crystal  space group  system  method  strain normal to the (0001) plane [%]
rhombohedral Ge5SiN8  R-3m  (0001) plane strained biaxially by +1%  GGA-PBEsol  -0.289
LiNbO3-type ZnGeO3  R3c  (0001) plane strained biaxially by +2%  GGA-PBEsol  -1.478
δ-WN  P-6m2  (0001) plane strained biaxially by +1.5%  GGA-PBEsol  -1.130
trigonal Ga6N3P2As  P3m1  (0001) plane strained biaxially by -1.2%  r²SCAN  0.553
TiNb3Al2C2  P3m1  +2.4% biaxial strain in the (0001) plane  GGA-PBEsol  -1.788
rhombohedral TiSiC2  R3m  (0001) plane strained biaxially by -2%  GGA-PBEsol  1.075
hexagonal VTaN2  P-6m2  (0001) plane strained biaxially by -1%  r²SCAN  0.318
trigonal Ge2SbAsTe5  P3m1  (0001) plane strained biaxially by -1%  rev-vdW-DF2  1.072
rhombohedral ZnMgSe2  R3m  (0001) plane strained biaxially by +1.5%  LDA  -1.123
NbSbBr  P-6m2  -0.5% biaxial strain in the (0001) plane  rev-vdW-DF2  0.341
rhombohedral Al4C3  -  (0001) plane strained biaxially by +3%  GGA-PBE  -0.848
Li2AuP  P63/mmc  +2.4% biaxial strain in the (0001) plane  GGA-PBEsol  -0.734
rhombohedral Mo2Zr3N5  R-3m  (0001) plane strained biaxially by -0.5%  GGA-PBEsol  0.523
rhombohedral MnCd4S5  R3m  (0001) plane strained biaxially by -2%  LDA  1.992
rhombohedral BiSbSTe2  R3m  (0001) plane strained biaxially by -1%  PBE+D3(BJ)  1.079
trigonal Zn3Hg3SeTe5  P3m1  (0001) plane strained biaxially by +1.5%  r²SCAN  -0.954